the second transition state in the aqueous cleavage of the Ga-N bond of GaCl2(H2O)-NHGa(OH)2(H2O) (a cluster model of GaN) by H2O2 (keeping its O-O bond), 3 further explicit waters, etchant at 1 mol/L, a path on which the metal first binds the new group; at this point: Ga-N breaks by ωB97M-V/SMD//B3LYP-D4 → Ga-N Wiberg bond order (bond to the leaving group) 0.19, intrinsic atomic orbital charge on the central Ga 1.00 e, intrinsic atomic orbital charge on the leaving N -0.97 e
first TS in the Ga-N bond-breaking reaction of HF$_{2}$⁻(aq) with the GaN model cluster GaCl$_{2}$(H$_{2}$O)-NHGa(OH)$_{2}$(H$_{2}$O), 3 further explicit waters, etchant at 1 mol/L, a path on which the metal first binds the new group; at this point: Ga-F forms by ωB97M-V/SMD//B3LYP-D4 → Ga-N Wiberg bond order (bond to the leaving group) 0.54, intrinsic atomic orbital charge on the central Ga 1.03 e, intrinsic atomic orbital charge on the leaving N -0.94 e, Ga-F Wiberg bond order (forming bond) 0.11